Simulation summary

r2SCAN+rVV10 gives the Al₃Sc(111)–SnO₂(101) interface (remark: this method failed its lab check) a reversible work per unit area to separate the interface into two free surfaces of 2.57 J m-2, a metal–substrate work of adhesion Wa (not exceeding 2σ_metal) of 2.57 J m-2 and a Young–Dupré contact angle of 44 deg.